formula, space group, case, method, remark, result
tetragonal CdMg3N2O, "P4/mmm, No. 123", -, DFT-PBEsol, -, lowest zone-centre optic mode frequency (negative when imaginary) 109.5 1/cm
tetragonal In5RhHf, "P4/mmm, No. 123", at 0.5 GPa, DFT (LDA), -, cell volume per atom 20.3 A^3/atom
monoclinic AlCu4Co2, "C2/m, No. 12", -, PET-OMat-S (machine-learned potential), -, bulk modulus B 146 GPa
BiIn2FeO6, R3, -, TASK, not the ground state, net magnetization 0.50 Bohr magnetons per atom